We ran HISS on a Ga vacancy near the SiO2/GaN interface, polar faces (GaN side of interface 1, the Ga-face (0001) of GaN facing SiO2, 5.9 Å in, 4 N neighbours) (remark: one site in one model; a metastable level in HSE06; the defect moves or rebonds away from this site; a broken-symmetry spin state; the same calculation in HSE06 missed its lab check) and found that its ε(+2/+1) − E_VBM, GaN is 0.38 eV.
We ran HSE06 hybrid DFT on a vacancy–H defect pair (V(Si)–H(i)) in α-quartz SiO2 (space group P3221, trigonal) (total magnetic moment 2 μB for q = +1 and 1 μB for q = 0) and found that its ΔQ (+1/0) is 8.15 amu^½ Å and its maximum ionic displacement between the +1 and 0 charge states is 1.16 angstrom.
When one He atom in Sc2O3 (amorphous) (energetically preferred site in one glass model, centered 2.19 Å from the nearest atom of the unperturbed network, closest approach He–O at 2.31 Å) is calculated with rev-vdW-DF2 on r2SCAN+rVV10 geometries (remark: not checked against measurements; a learned potential made the glass), the incorporation energy relative to the isolated gas species (negative if bound) is 0.68 eV.
We ran LDA on r2SCAN+rVV10 geometries on the Pt(111)/w-Al0.67Sc0.33N(0001)/Pt(111) capacitor in short circuit (8 cation planes thick, ordered alloy with zigzag chains of the rarer cation, fcc Pt strained to fit the film, abrupt single-domain model, polarized from bottom to top, with one N moved from the film's outermost layer into the electrode at the bottom interface, one per 55 Å², neutral cell) (remark: not checked against measurements; an electrode reconstructed) and found that its energy to transfer that N atom into the electrode is 1.82 eV.
When a single chlorine atom on the (100) face of iridium is calculated with transition-state theory on PBEsol with r2SCAN+rVV10's prefactor (remark: the same calculation in r2SCAN+rVV10 missed its lab check on barriers), the adatom hop rate per path along the easy diffusion direction at 25 °C is 1.6e+10 s⁻¹, the adatom hop rate per path along the easy diffusion direction at 100 °C is 5.5e+10 s⁻¹ and the adatom hop rate per path along the easy diffusion direction at 250 °C is 2.2e+11 s⁻¹.
When an O atom (neighbours Zn at 1.89 Å (which has 4 O), Zn at 1.90 Å (4 O), In at 2.19 Å (5 O); 3.12 Å from the defect) at an O vacancy (charge 0; the missing O was bonded to 2 In and 2 Zn; nearest metals Zn at 1.5 Å, Zn at 1.6 Å, In at 2.3 Å, In at 2.6 Å and Zn at 2.9 Å) in amorphous In-Zn oxide (In:Zn = 1:2) is calculated with r2SCAN meta-GGA (remark: such values missed their lab check; a learned potential made the glass), the ¹⁷O quadrupole coupling constant (C_Q) is 3.84 MHz and the EFG tensor asymmetry is 0.04.
When the product complex of the gas-phase ligand exchange Ru(CH3)F4 + Al(CH3)3 → Ru(CH3)2F3 + Al(CH3)2F (quartet) is calculated with PW6B95-D3(BJ)//ωB97X-D3(BJ) (remark: not checked against measurements), the ΔH_298 with respect to the isolated reactants is -277.2 kJ/mol.
We ran r2SCAN+rVV10 on polar orthorhombic (Pca21) HfO2 with Ca on 6.25% of the cation sites and compensating vacancies on 3.12% of the O sites ((001) film at +2% biaxial strain, one quasi-random Hf30Ca2O62 cell, uniform polarization reversal with oxygen crossing the cation planes, through Pbcm) and found that its volume per cation at the transition state is 33.48 Å^3 and its computed band gap E_g (at the transition state) is 3.75 eV.
When Au on the Te site in α-TeO2 (space group P41212, tetragonal) is calculated with HSE06 hybrid DFT, the closest gold–oxygen distance, charge state -3 is 2.03 angstrom, the displacement of Au from the lattice site in charge state -3 is 0.95 angstrom, the closest gold–oxygen distance, charge state -5 is 2.11 angstrom and the displacement of Au from the lattice site in charge state -5 is 0.88 angstrom.
We ran r2SCAN+rVV10 on polar o-Hf0.5Zr0.5O2 with 3.12% of the cations replaced by Ba and 1.56% of the O sites left vacant as compensation (Zr16Hf15BaO63 SQS (one configuration), (001) film strained biaxially by 0%, collective polarization reversal with role reversal of polar and spacer layers) (remark: not checked against measurements) and found that its activation barrier for ferroelectric switching is 67.5 meV per formula unit, its energy of the switched state relative to the initial state, with the dopant sites unchanged is 28.4 meV per formula unit and its ferroelectric polarization P_s along c, half of the total reversal 2P_s is 49.0 μC cm⁻².
When gaseous TaCl(NH2) (name: amidochlorotantalum) is calculated with binary-encounter-Bethe (BEB) theory on G0W0 levels//ωB97X-D3(BJ) (remark: not checked against measurements; a ground state's spin is unsure; spin-contaminated), the ⟨σ_ion v⟩ for Maxwellian electrons at kT_e = 2 eV is 1.3e-15 m³/s, the ⟨σ_ion v⟩ for Maxwellian electrons at kT_e = 3 eV is 6.6e-15 m³/s, the ⟨σ_ion v⟩ for Maxwellian electrons at kT_e = 5 eV is 3e-14 m³/s and the ⟨σ_ion v⟩ for Maxwellian electrons at kT_e = 10 eV is 1.2e-13 m³/s.
When an adsorbed B atom on the Rh(100) surface (1.7 B atoms per nm², energetically preferred site) is calculated with rev-vdW-DF2 (remark: this method missed its lab check on pure metals), the binding energy of B to the surface with respect to gaseous BH3 minus 3/2 H2 (negative when exothermic) is -2.33 eV.
We ran r2SCAN meta-GGA on a regular Si-Si bond with added F near the interface of SiO2 on Si0.75Ge0.25(001) strained to Si (distance from interface 1 into the Si0.75Ge0.25: 1.5 Å) (remark: one site in one model; one charge is only metastable; the passivant doesn't stay bonded at the defect; the defect moves or rebonds away from this site; its depth differs with its charge; the same calculation in HSE06 missed its lab check) and found that its ε(+1/0) − E_VBM, Si0.75Ge0.25 is -0.21 eV.
When a Pca2_1 ZrO2(001) ferroelectric capacitor with Co-terminated CoSi2(001) electrodes under short-circuit boundary conditions (8-cation-plane slab, CoSi2 in the fluorite structure epitaxially strained to the slab, atomically abrupt contacts, no domain walls, zero of polarization at cubic fluorite) is calculated with RPBE on r2SCAN+rVV10 geometries (remark: the same calculation in r2SCAN+rVV10 missed its lab check; includes any change in the interface's bonding), the n-type Schottky barrier for P away from the electrode relative to P toward it is -1.44 eV.
We ran HISS on a Cd–Mg defect pair (Cd(Ga)–Mg(Ga)) in wurtzite GaN (total magnetic moment 1 μB for q = -1 and 0 μB for q = -2) (remark: the pair isn't bound at some charges; such barriers missed their lab check, and real ones can be far lower) and found that its electron capture barrier E_b (classical, CCD, initial charge state q = -1) is 1.13 eV, its Marcus barrier for conduction-band electron capture by the -1 charge state is 1.53 eV and its Marcus barrier for valence-band hole capture by the -2 charge state is 0.30 eV.
We ran r2SCAN+rVV10//rev-vdW-DF2 on the reaction SiH4* → SiH3* + H* on Si-terminated IrSi(011) (axes b < a < c) precovered with 4.4 PF3 per nm² (1.57 nm² cell) (remark: the same calculation in rev-vdW-DF2 missed its lab check on clean surfaces' barriers; the saddle is mainly another motion than the bond's breaking) and found that its barrier height from the adsorbed reactant to the transition state is 0.11 eV and its transition-state energy referenced to the vapour-phase reactant is -0.15 eV.